Simulation summary

| Formula | System | Functional | Remark | Result |
|---|---|---|---|---|
| a-Al2O3 (7.2 OH/nm²) | reaction O-H* + MoCl5 → O-MoCl4* + HCl at a full inhibitor layer of benzenethiol (bound by PhSH + OH* → C6H5S* + H2O; 2.7 per nm²), less one molecule per cell,, 1.11 nm² cell | rev-vdW-DF2//r2SCAN+rVV10 | not checked against measurements; one patch of a glass that a learned potential made; the slab has a lower form | transition-state energy relative to the separated reactants -0.13 eV; activation energy from the adsorbed state 1.42 eV; ΔE_TS, inhibited minus uninhibited surface, each at its best site 0.88 eV; ΔE_rxn (separated reactants → adsorbed products) -0.57 eV; reaction energy to the fully separated products, referenced to the separated reactants -0.41 eV |
| α-cristobalite SiO2(101) with 4.9 single silanols per nm² | reaction O-H* + Ru(EtCp)2 → O-Ru(EtCp)* + EtCpH (Ru(EtCp)2 = bis(ethylcyclopentadienyl)ruthenium) at a full inhibitor layer of (dimethylamino)trimethylsilane (bound by SiMe3(NMe2) + H* → SiC3H9* + C2H7N; 2.5 per nm²), less one molecule per cell,, 1.63 nm² cell | optB88-vdW//r2SCAN+rVV10 | not checked against measurements; from a constrained structure, not a true saddle | transition-state energy relative to the separated reactants 1.20 eV; activation energy from the adsorbed state 2.31 eV |
| clean Cu(111) surface | reaction HfCl4 → HfCl3* + Cl* at a full inhibitor layer of trichloro(propyl)silane (bound by Si(nPr)Cl3 → SiC3H7Cl2* + Cl*; 2.0 per nm²), less one molecule per cell,, 1.48 nm² cell | rev-vdW-DF2//r2SCAN+rVV10 | not checked against measurements | transition-state energy relative to the separated reactants -0.70 eV; activation energy from the adsorbed state 0.39 eV; ΔE_TS, inhibited minus uninhibited surface, each at its best site -0.06 eV; ΔE_rxn (separated reactants → adsorbed products) -0.90 eV |
| amorphous Si3N4, surface groups: 4.3 NH2/nm² + 4.3 NH/nm² | reaction [C4H7O2]* + MoCl5 → Cl* + [C4H7O2]MoCl4 at a full inhibitor layer of butanoic acid (bound by nPrCOOH + NH2* → C4H7O2* + NH3; 4.3 per nm²), 1.16 nm² cell | rev-vdW-DF2//r2SCAN+rVV10 | not checked against measurements; a structure isn't fully relaxed; from a constrained structure, not a true saddle; its edge-sharing tetrahedra may be unusually reactive; one patch of a glass that a learned potential made; other bonds change too; the slab has a lower form | transition-state energy relative to the separated reactants 3.66 eV |
| clean Ru(0001) surface | reaction [C6H5N]H* + Ta(NMe2)5 → [C6H5N]Ta(NMe2)4* + HNMe2 (Ta(NMe2)5 = pentakis(dimethylamido)tantalum) at a full inhibitor layer of aniline (bound by aniline → C6H6N* + ½ H2; 1.9 per nm²), 1.57 nm² cell | r2SCAN+rVV10 | not checked against measurements | transition-state energy relative to the separated reactants 0.06 eV; activation energy from the adsorbed state 1.21 eV; ΔE_rxn (separated reactants → adsorbed products) -0.57 eV; reaction energy to the fully separated products, referenced to the separated reactants -0.47 eV |
| clean W(110) surface | reaction HfCl4 → HfCl3* + Cl* at a full inhibitor layer of butanal (bound by butanal → C4H7O* + ½ H2; 4.0 per nm²), less one molecule per cell,, 1.48 nm² cell | optB88-vdW//r2SCAN+rVV10 | not checked against measurements | transition-state energy relative to the separated reactants -1.99 eV; activation energy from the adsorbed state 0.08 eV; ΔE_TS, inhibited minus uninhibited surface, each at its best site 0.45 eV; ΔE_rxn (separated reactants → adsorbed products) -2.29 eV |
| a-Ta2O5 (4.7 OH/nm²) | reaction O-H* + Ru(tmm)(CO)3 → O-Ru(CO)3(tmm·H)* (Ru(tmm)(CO)3 = tricarbonyl(trimethylenemethane)ruthenium) at a full inhibitor layer of bis(dimethylamino)dimethylsilane (bound by SiMe2(NMe2)2 + H* → SiC4H12N* + C2H7N; 3.1 per nm²), less one molecule per cell,, 1.27 nm² cell | rev-vdW-DF2//r2SCAN+rVV10 | not checked against measurements; from a constrained structure, not a true saddle; one patch of a glass that a learned potential made; the slab has a lower form | transition-state energy relative to the separated reactants 0.71 eV; activation energy from the adsorbed state 1.12 eV; ΔE_TS, inhibited minus uninhibited surface, each at its best site 0.38 eV |
| a-HfO2 (6.7 OH/nm²) | reaction [C6H5N]H* + Ru(EtCp)2 → [C6H5N]Ru(EtCp)* + EtCpH (Ru(EtCp)2 = bis(ethylcyclopentadienyl)ruthenium) at a full inhibitor layer of aniline (bound by aniline + OH* → C6H6N* + H2O; 4.2 per nm²), less one molecule per cell,, 1.19 nm² cell | r2SCAN+rVV10 | not checked against measurements; one patch of a glass that a learned potential made | transition-state energy relative to the separated reactants 2.08 eV; activation energy from the adsorbed state 2.87 eV; ΔE_rxn (separated reactants → adsorbed products) 1.57 eV; reaction energy to the fully separated products, referenced to the separated reactants 1.90 eV |